Computed values

According to r2SCAN+rVV10//rev-vdW-DF2, CNH2(a) → NH2(a) + C(a) on the rhodium (111) surface (remark: the same calculation in rev-vdW-DF2 missed its lab check; the slab's lower magnetic state isn't used) has a transition-state energy relative to the adsorbed reactant of 1.77 eV.
At the r2SCAN-D4//ωB97X-D3(BJ) level, the Br⁻ + GeClBr2⁺ ion-pair channel of gas-phase GeClBr3 under electron impact (remark: not checked against measurements) shows a thermochemical reaction threshold ΔE(0 K) of 8.03 eV.
According to HSE06 + Boltzmann transport with a constant mean free path, Heusler Pd2HfAl (Fm-3m) (r2SCAN structure) (remark: the same calculation in r2SCAN missed its lab check; the lattice has imaginary phonons at 295 K in one or more functionals) has an ordinary R_H at 295 K (low-field limit, negative if electron-like) of 0.097 ×10⁻¹⁰ m³/C.
According to r2SCAN ΔSCF on r2SCAN+rVV10 geometries, a Hf atom (in C9H24HfN3O3; bonded to 3 N, and to 2 O of the surface) of the adsorbed product of the step O-Hf(NEtMe)3* + O3 → O-Hf(NEtMe)2(NMeCHMe-OOOH)* (earlier: Hf(NEtMe)4 binds at O-H and loses NEtMe as HNEtMe) on hydroxylated m-HfO2(-111) with terminal and bridging OH coverages of 2.3 and 2.3 nm⁻² (coverage 0.76 per nm²) (remark: not checked against measurements; the product may have lower forms; less sure for a transition metal in a compound) has a ΔBE(Hf 4f7/2) vs. Hf bonded to 4 N in Hf(NEtMe)4(g) of 0.69 eV, an initial-state part of the Hf 4f7/2 shift (relative to Hf bonded to 4 N in gaseous Hf(NEtMe)4) of 1.52 eV and a final-state (screening) part of the Hf 4f7/2 shift (relative to Hf bonded to 4 N in gaseous Hf(NEtMe)4) of -0.83 eV.
According to r2SCAN on r2SCAN+rVV10 geometries, a C atom (bonded to 3 H and C; 2.9 Å above the adsorbate-free surface's top heavy atom) of intact adsorbed AlEt3 on Mo(110) with half a monolayer of O adsorbed at three-fold hollows in a (2×1) pattern (coverage 0.89 per nm²) (remark: at best metastable, as a reacted form is lower) has an atoms-in-molecules (AIM) charge on C in the ground state of -0.01 e, a Bader charge on core-ionised C, counting the hole's positive charge of -1.09 e and an increase in the adsorbate's Bader electron population with the core hole (an overestimate of the charge transfer) of 0.33.
At the RPBE//rev-vdW-DF2 level, bond scission in adsorbed TiCl4 yielding TiCl3* + Cl* on the Si/Ti-terminated (131) plane of the C54 polymorph of TiSi2 (Miller indices for a < b < c) (remark: the saddle has no imaginary mode on a rigid slab; it probably has a faster way to split; the top lies below the separated reactants or products) shows a transition-state energy relative to the adsorbed reactant of -0.05 eV and an E_TS relative to the gas-phase reactant of -1.59 eV.
According to HSE06 (partly with r2SCAN force constants) + T-matrix and Boltzmann transport, a bromine substitutional (BrSi) in diamond cubic silicon (No. 227) (charge +1, no free-carrier scattering) (remark: the same calculation in r2SCAN missed its lab check on dopants that give free carriers; rough, as its electronic state depends on the k-points) has a k_L (300 K, defect conc. 1e17 cm⁻³) of 172 W/(m·K), a phonon thermal conductivity at 300 K and a defect density of 1 × 10¹⁸ cm⁻³ of 163 W/(m·K), a phononic thermal conductivity at 300 K with 1 × 10¹⁹ defects per cubic centimetre of 128 W/(m·K) and a 300 K lattice thermal conductivity at a defect density of 1E20 cm-3 of 63.9 W/(m·K).
According to RPBE//r2SCAN+rVV10, the reaction Li* + F* + Hacac(g) → Li vacancy + Li(acac)(g) + HF(g) at a top Li atom (originally bonded to 5 F) on LiF(100) slab (1.18 nm² cell) (remark: r2SCAN+rVV10 missed its lab check on which materials etch) has an overall reaction energy, normalized per atom removed of 2.59 eV.
According to rev-vdW-DF2, the NiSi(010) surface step HCO(ad) → CH(ad) + O(ad) (Ni/Si-terminated, cell edges b < a < c) (remark: this method missed its lab check) has a transition-state energy relative to the adsorbed reactant of 1.02 eV.
At the transition-state theory on r2SCAN+rVV10 level, one He atom in non-crystalline SiBCN with 8 atom % H (represented by Si28B24N54C8H10) (at one cell's bottleneck, in a ring of 8 Si, 3 B and 11 N atoms, centred 1.95 Å from the nearest atom of the undisturbed glass, closest contact He to H 1.99 Å) (remark: not checked against measurements; the glass is a bond-switching model; uncertain by an order of magnitude or more; a real film may be far more permeable) shows a log₁₀ gas permeability in mol·m/(m²·s·Pa), that cell, dilute limit, 25 °C of -17.7, a log₁₀ gas permeability in mol·m/(m²·s·Pa), that cell, dilute limit, 200 °C of -16.0 and a log₁₀ gas permeability in mol·m/(m²·s·Pa), that cell, dilute limit, 400 °C of -15.1.
According to r2SCAN on r2SCAN+rVV10 geometries, a free-standing (001) film of 6 cation layers cut from polar orthorhombic (Pca21) Hf0.5Zr0.5O2 (polar axis c, Hf and Zr in alternate planes, with 2 HF taken up on each face per 26 Å² cell, faces named by its polarization as cut) (remark: not checked against measurements; the film left that phase as it relaxed, and what it became depends on the search) has a surface excess energy per unit area relative to the parent crystal and gaseous HF at 0 K, averaged over both sides of -1.143 J/m2 and a ΔE vs. bulk m-phase (P21/c) and free HF at 0 K of -259.1 meV per cation.
At the LDA level, wurtzite GaN with B on 8.33% of the cation sites (stress-free, one quasi-random Ga44B4N48 cell, single domain) (remark: not checked against measurements) shows a piezoelectric coefficient e33 of 0.69 C/m2, a piezoelectric coefficient e31 of -0.43 C/m2, a piezoelectric coefficient e15 of -0.29 C/m2 and an e31,f of -0.60 C/m2.
At the HSE06 level, a substitutional silicon impurity at the aluminum site (SiAl) in B3 aluminum phosphide (charge +1) shows a separation between the silicon atom and each of its 4 nearest phosphorus atoms of 2.28 Å and a Si–P bond-stretching force constant (4 nearest P neighbours) of 7.4 eV/Å².
At the HSE06 level, interstitial O next to interstitial O in alpha-quartz SiO2 (P3221) (charge +1, spin 1/2, about C2 symmetry, nucleus: Si with 4 O at 1.60 to 1.62 Å, 3.59 Å from the atom with the most spin, mean of 2 alike) shows a site spin magnetisation (Voronoi-cell integration) of 0.000 electrons.
At the rev-vdW-DF2 level, a 5-atom Al cluster on a free monolayer of MoS2, with one top S in 16 missing (lowest form found, unreacted with the surface) (remark: the same calculation in r2SCAN+rVV10 missed its lab check; each separated part has a vacancy of its own; the flat form isn't level) shows an energy gain per atom on clustering of isolated adatoms (positive if clustering is favorable) of 0.07 eV, a single-atom removal energy, referenced to an isolated adatom on the surface of -0.40 eV and an energy required to break up into separate 3- and 2-atom clusters on the surface of -0.80 eV.
According to r2SCAN+rVV10, the etch reaction AlF3(s) + 2 Hacac(g) → AlF(acac)2(g) + 2 HF(g) of bulk AlF3 (R-3c) has an overall reaction energy, normalized per atom removed of 2.32 eV.
According to ωB97M-V//r2SCAN+rVV10, the reaction O-H* + PH2(tBu) → O-PH(tBu)* + H2 (PH2(tBu) = (tert-butyl)phosphine) on a-Al2O3 with an OH site density of 7.2 sites/nm² (1.11 nm² cell) (remark: not checked against measurements; one patch of a glass that a learned potential made; the slab has a lower form) has an energy of the adsorbed products relative to the separated reactants of -0.58 eV, a reaction energy from the separated reactants to the separated products of -0.51 eV and a reaction energy for desorption of the gaseous product of 0.07 eV.
According to ωB97M-V//ωB97X-D3(BJ), gaseous TiCl2Br2 (name: dibromodichlorotitanium) has a proportion of Br 4p character in the vertically ionised molecular orbital of 92 %, a proportion of Cl 3p character in the vertically ionised molecular orbital of 7 % and a root-mean-square orbital radius r_rms of the electron removed by vertical ionization of 2.3 Å.
At the vdW-DF2 level, CH3COOH adsorbed on clean TiN(100) (coverage 0.86 per nm², intact) shows a minimum O-Ti distance between adsorbate O and surface Ti of 2.25 Å.
At the rev-vdW-DF2 level, cyclo[CCHCH2CH2CHCH]_ads → cyclo[CCHCH2CHCHCH]_ads + H_ads at the cobalt (0001) surface shows a breaking C-H bond distance at the TS of 1.47 Å, an imaginary frequency of the transition state (magnitude, rigid slab) of 826 cm-1, a q_ads(TS), net Bader charge of -0.72 e and a ZPE(TS) − ZPE(reactant state) of -0.14 eV.
At the r2SCAN level, interstitial C at the Si core of the basal 30° Shockley partial in SiC (P63mc) (4H polytype, Burgers vector 1/3⟨1-100⟩, line along ⟨11-20⟩, glide plane (0001), core structure: glide set, with its core atoms paired along the line, one defect per 12.3 Å of line) shows a relaxation volume Ω_rel in the bulk for charge state 0 of 13.3 Å^3.
According to RPBE//rev-vdW-DF2, WOF4* + Al* -> WOF3* + AlF* on W (110) (remark: this method puts whole depositions too far uphill) has a ΔE of reaction with adsorbates at infinite separation of -1.84 eV.
According to CCSD(T)//ωB97X-D3(BJ), the gas-phase dissociative electron attachment e⁻ + AlMe(vinyl) → AlMe + C2H3⁻ (remark: not checked against measurements) has a thermochemical reaction threshold ΔE(0 K) of 1.53 eV.
At the harmonic transition-state theory on optB88-vdW//rev-vdW-DF2 level, the reaction NH* + O* → OH* + N* on Sc/Si-terminated ScSi(010) (axes c < a < b) (remark: the same calculation in rev-vdW-DF2 missed its lab check on barriers; the program warned about an electronic state; a lower minimum lies just before the saddle) shows a log10 of the forward rate coefficient in s⁻¹ per surface site at 200 °C, for unit coverages of the reactants of 11.0, a log10 of the forward rate coefficient in s⁻¹ per surface site at 300 °C, for unit coverages of the reactants of 11.5 and a log10 of the forward rate coefficient in s⁻¹ per surface site at 400 °C, for unit coverages of the reactants of 11.8.
According to harmonic transition-state theory on rev-vdW-DF2, the F-transfer step from adsorbed RuF4 to the Ru(0001) surface, RuF4* → RuF3* + F* (remark: this method missed its lab check on barriers) has a lg(k_fwd/s⁻¹) at 200 °C of 10.8, a lg(k_fwd/s⁻¹) at 300 °C of 11.1, a lg(k_fwd/s⁻¹) at 400 °C of 11.4 and a log10 of the site-normalized backward rate constant in s⁻¹ at unit coverages, 300 °C of 6.4.
According to harmonic transition-state theory on optB88-vdW//rev-vdW-DF2, the reaction CuCl* + H* → Cu* + HCl* on Cu(111) (remark: the same calculation in rev-vdW-DF2 missed its lab check on barriers; only an estimate, as no saddle converged) has a log10 of the forward rate coefficient in s⁻¹ per surface site at 200 °C, for unit coverages of the reactants of 2.1, a log10 of the forward rate coefficient in s⁻¹ per surface site at 300 °C, for unit coverages of the reactants of 4.3, a log10 of the forward rate coefficient in s⁻¹ per surface site at 400 °C, for unit coverages of the reactants of 5.8 and a log10 of the site-normalized backward rate constant in s⁻¹ at unit coverages, 300 °C of 12.4.
At the harmonic transition-state theory on r2SCAN+rVV10//rev-vdW-DF2 level, cleavage of Pt(CH3)2(CO)* into Pt(CH3)2* and CO* on PtSi(011) terminated by Si (axis convention b < a < c) (remark: the same calculation in rev-vdW-DF2 missed its lab check on barriers; a pose with a barely broken bond is lower) shows a log10 of the site-normalized backward rate constant in s⁻¹ at unit coverages, 300 °C of 8.7.
At the PBE0-D3(BJ)/SMD//B3LYP-D4 level, the aqueous cleavage of the Si-O bond of Si(CH3)3-OSiH3 (a cluster model of a low-k organosilicate) by HO2⁻ (keeping its O-O bond) (3 further explicit waters, etchant at 1 mol/L, associative path) (remark: this method missed its lab check) shows a ΔG(separated reactants → reactant complex) at 25 °C of 21.7 kJ mol⁻¹, a relative Gibbs energy of TS1 (Si-O formation, 25 °C, separated reactants taken as zero) of 61.9 kJ mol⁻¹, a ΔG(INT) vs. separated reactants (adduct, 25 °C) of 59.8 kJ mol⁻¹, a G(TS2) − G(separated reactants) for the Si–O bond-breaking step at 25 °C of 68.5 kJ mol⁻¹ and a Gibbs free energy of the product complex relative to the separated reactants at 25 °C of 14.4 kJ mol⁻¹.
According to r2SCAN, O interstitial in amorphous In-Zn-O (In:Zn = 1:1) (charge 0, as a peroxide ion, with O bonded to Zn at 1.97 Å, In at 2.33 Å, In at 2.40 Å, and O bonded to In at 2.17 Å, Zn at 2.35 Å, In at 2.38 Å) (remark: a learned potential made the glass) has a bond length d(O-O) of 1.500 Å, a highest harmonic LVM wavenumber of the defect in a rigid host of 845 cm-1 and an average partial charge of that oxygen from Bader analysis of -0.72 e.
At the ωB97X-D3(BJ) level, gaseous PhCOOH⁺ (doublet, cation of: benzoic acid) shows a ZPE of 3.103 eV.
According to scalar-relativistic ωB97M-V, a neutral He atom interacting with a neutral Pd atom in vacuum (lowest electronic state found, classical scattering by the repulsive part of the potential, by centre-of-mass energy) (remark: not checked against measurements) has a diffusion cross-section Q⁽¹⁾ at E = 100 eV of 1.51 Å², a diffusion cross-section Q⁽¹⁾ at E = 300 eV of 0.789 Å², a diffusion cross-section Q⁽¹⁾ at E = 1000 eV of 0.336 Å² and a diffusion cross-section Q⁽¹⁾ at E = 3000 eV of 0.121 Å².
According to r2SCAN with HSE06 band edges, the nickel interstitial (Ni_i) in bixbyite indium oxide (in the growth that favours it most, with chemical potentials relative to the elements of 0 eV for Ni) (remark: a lower state may be missing; not checked against measurements) has an E_f(q = +2, E_F = E_VBM) of -2.79 eV and a ΔH_f (E_F = E_VBM + E_g/2) of -0.18 eV.